Within r2SCAN, TiCr5 (C2/m) is found to have a density of states N(E) averaged over approximately EF ± 0.2 eV of 0.616 states/eV per atom.